{"formula": "PtZrS2Se2", "sg": "P-3m1", "xc": "r2SCAN+SOC", "calculated electronic band gap [eV]": 0.35}
{"formula": "Mg2Y6Ga3Si", "sg": "I4mm", "case": "-0.8% biaxial strain in the (001) plane", "xc": "MACE-MPA-0 (machine-learned potential)", "volume [Å³ per atom]": 24.1}
{"formula": "Cd5S2Te3", "sg": "I-4m2", "xc": "SCAN+rVV10", "formation energy from the elements [eV per atom]": -0.55}
{"formula": "InBPSb", "sg": "R3m", "xc": "DFT-r2SCAN", "hole eff. mass (directional harmonic avg.) [mₑ]": 0.159}
{"formula": "OsThH6", "sg": "R-3m", "case": "ε_biax = +2% in the (10-10) plane", "xc": "MACE-MPA-0+D3(BJ) (machine-learned potential)", "volume [Å³ per atom]": 8.7}
{"formula": "ordered K2PdTe1.5Se0.5", "sg": "Cm", "xc": "DFT-PBEsol", "speed of sound (shear waves, polycrystal) [km s⁻¹]": 1.568, "θD from the mean sound velocity [K]": 167.1}
{"formula": "Ac2LaNa3Te6", "sg": "C2/m", "xc": "r2SCAN+D3(BJ)", "ε∞ (isotropic average)": 6.095, "static refractive index n(0) averaged over directions": 2.469}
{"formula": "W3NbCN3", "sg": "Amm2", "xc": "DFT-HSE06", "density of states N(E) averaged over approximately EF ± 0.2 eV [states/eV per atom]": 0.288}